DFT results

At the r²SCAN level, the neutral Sr vacancy (V$_\text{Sr}$) in BiGa$_3$Pt$_4$Sr$_2$ in C222 (30 atoms per supercell, pure elements as reference) shows a formation energy of 3.74 eV.
At the r2SCAN+SOC level, the neutral Ir vacancy (V$_\text{Ir}$) in InIr$_2$Sc in P4/mmm (32 atoms per supercell, pure elements as reference) shows a formation energy of 1.34 eV.
At the r²SCAN level, Al$_3$RhCa$_2$ in P6$_3$/mmc shows an a of 5.572 Å and a lattice parameter c of 8.787 Å.
At the HSE06 level, ZnAgPO$_4$(100) surface in I-4 (d$_{slab}$ = 7.7 Å) shows an E$_{vac}$ − E$_{VBM}$ of 7.96 eV.
At the LDA level, Ge substituting for Bi in Mg2BiPO6 in Cmcm (1 in 4) (remark: doubtful) shows a computed largest E$_g$ near the Fermi energy of 1.725 eV.
At the PBEsol level, Co$_4$Cr$_5$Mn$_3$Ge$_4$ in P-43m (remark: doubtful) shows a ρ$_{calc}$ of 8.522 g cm⁻³, a mean nearest-neighbour distance of 2.464 Å, an a of 5.701 Å, a mean nearest-neighbour (NN) distance of chromium for a coordination number of 8 of 2.470 Å and a mean nearest-neighbour (NN) distance of manganese for a coordination number of 8 of 2.466 Å.
According to r²SCAN, Sn2Ge3Te5 in R3m (remark: doubtful) has a one-third of the trace of the high-frequency dielectric tensor of 38.57 and a n$_∞$ (orientational average) of 6.210.
At the MACE-MPA-0 (machine-learned potential) level, Al$_2$NiPt in Fm-3m shows a stiffness matrix element C11 of 175.1 GPa, a stiffness matrix element C12 of 180.8 GPa and a stiffness matrix element C44 of 86.89 GPa.
At the HSE06 level, the neutral Y vacancy (V$_\text{Y}$) (site 2 of 2) in Sc$_4$Y$_3$N$_7$ in Immm (supercell size: 28 atoms) (remark: doubtful: the moment doesn't fit the electron count, so bands are partly filled on this k-mesh) shows a computed largest E$_g$ near the Fermi energy of 0.876 eV, a computed E$_{LUMO}$ − E$_{HOMO}$ of 0.000 eV, a net magnetic moment of the simulation cell (spin only) of 0.500 μB and a maximum site-projected spin moment of 0.238 μB.
At the r²SCAN level, GdMg$_3$ in Fm-3m (remark: not the ground state) shows a total magnetic moment per atom of 1.86 μB per atom.
At the BEEF-vdW level, an ultrathin sheet of Bi$_2$NiF$_8$ in C2/m (1 ML) (remark: not the ground state) shows an E$_{vac}$ − E$_{VBM}$ of 7.66 eV.
At the r²SCAN level, Zn substituting for As in Zr5Pb3As in P63/mcm (1 in 4) shows an a of 8.765 Å, a lattice parameter c of 6.004 Å, an avg. dopant–NN distance (8 neighbors) of 2.761 Å and a ΔV/V (per-atom volumes) of -0.321 %.
At the PBEsol+DMFT level, a neutral In self-interstitial (In$_\text{i}$) in NiCr$_4$InSe$_8$ in F-43m (supercell size: 28 atoms) shows a maximum PM-phase persistent d-shell moment of 3.403 μB and a max. d-shell μ$_{inst}$ of 3.610 μB.
According to HSE06, Ga$_4$Sc$_2$La(010) surface in Immm (d$_{slab}$ = 8.3 Å) (remark: doubtful: it includes the strain energy of another functional's geometry) has a surface formation energy of 1.43 J/m2.
According to HSE06, Mn on the Cr site (Mn$_\text{Cr}$) in CrMgRbF$_6$ in P312 (1 out of 6) has a computed E$_{LUMO}$ − E$_{HOMO}$ of 3.502 eV, a net magnetic moment of the simulation cell (spin only) of 19 μB and a maximum site-projected spin moment of 3.459 μB.
At the MACE-MPA-0 (machine-learned potential) level, Ca3La4 in I4/mmm shows a bulk modulus B$_0$ of 23 GPa.
At the LDA level, BiMgBaF(100) surface in P4/nmm (d$_{slab}$ = 13.9 Å) (remark: doubtful: it includes the strain energy of another functional's geometry) shows a surface formation energy of 0.64 J/m2.
According to HSEsol, WCa$_2$O$_5$(001) surface in C2 (d$_{slab}$ = 10.7 Å) has an EA of 1.35 eV.
At the HSE03 level, an ultrathin sheet of YTeBr in Pmmn (1 ML) shows a computed min. direct gap of 2.140 eV.
At the r²SCAN level, Pt on the Ni site (Pt$_\text{Ni}$) in δ-Ni$_2$Al$_3$ (1 out of 12) shows a near-Fermi-level density of states (DOS, window half-width ≈ 0.4 eV) of 0.266 states/eV per atom.
According to r2SCAN+rVV10, BiYO$_2$Se in Cmcm has a formation energy of -2.27 eV atom⁻¹.
At the PET-OMat-S+D3(BJ) (machine-learned potential) level, B on the C site (B$_\text{C}$) in rhombohedral BaCN$_2$ (1 out of 12) shows an energy of substitution of 0.49 eV.
According to WC, CuBaSb(11-20) surface in P6$_3$/mmc (d$_{slab}$ = 9.1 Å) (remark: doubtful: it includes the strain energy of another functional's geometry) has a surface formation energy of 0.67 J/m2.
At the r²SCAN level, a neutral Ru-on-Ni antisite (site 2 of 3) in Nb2Ru3Ni3Al4 in P1 (36-atom cell, from the pure elements) shows a formation energy of -0.53 eV.
At the PBEsol0 level, Se on the Te site (Se$_\text{Te}$) (next to 3 Sb) in BiSb$_2$Te$_3$ in P-3m1 (1 out of 24) (remark: doubtful) shows a computed largest E$_g$ near the Fermi energy of 0.463 eV and a computed E$_{LUMO}$ − E$_{HOMO}$ of 0.463 eV.
At the GFN1-xTB (tight binding) level, Si$_2$CGe in Cmm2 shows a near-Fermi-level density of states (DOS, window half-width ≈ 0.4 eV) of 0.056 states/eV per atom.
According to PBEsol+D3, an ultrathin sheet of Sn$_2$CdI$_6$ in C2/m (2L) has an EA of 3.99 eV.
According to optB86b-vdW, Sn$_2$GeSi in P6$_3$mc has a near-Fermi-level density of states (DOS, window half-width ≈ 0.4 eV) of 0.231 states/eV per atom.
At the PET-OMat-S (machine-learned potential) level, Hf substituting for Nb (3-fold site) in Nb3GaC2 in P63/mmc (1 in 24) shows an energy of substitution of -0.61 eV.
At the HSE06 level, BaNb4O6 in Cmmm shows a near-Fermi-level density of states (DOS, window half-width ≈ 0.4 eV) of 0.163 states/eV per atom.
According to PBEsol, the (11-20) surface of MoAlN2 in P3m1 (9.0 Å film) has a near-Fermi-level density of states (DOS, window half-width ≈ 0.2 eV) of 0.296 states/eV per atom.
According to HSE06, MoTaSi(10-10) surface in P-62m (d$_{slab}$ = 6.0 Å) has a computed bandgap of 0.00 eV.